DFT-PBEsol run on Hf2PtH2 (hafnium platinum hydride) (space group I4/mmm) finished: product of resistivity and electron mean free path in the ab plane = 7.706 10⁻¹⁶ Ω m², product of resistivity and electron mean free path along the c direction = 9.098 10⁻¹⁶ Ω m², VRH Poisson's ratio = 0.387, polycrystalline P-wave velocity = 3.881 km/s, isotropic aggregate VS = 1.669 km/s, θD^el = 243.1 K
PET-OMAD-S (machine-learned potential) run on YInSe2 (space group R-3m) finished: formation energy per atom = -1.29 eV per atom
GLLB-SC run on ordered Sc0.5Al0.5N (space group Pmc21), +1.5% uniaxial strain along [010], other dimensions held finished: calculated bandgap energy = 3.54 eV
GW (G0W0@PBEsol) run on Rb2TeBr4 (space group I4/mmm), on the lattice of Rb2SeBr4 finished: calculated bandgap energy = 3.80 eV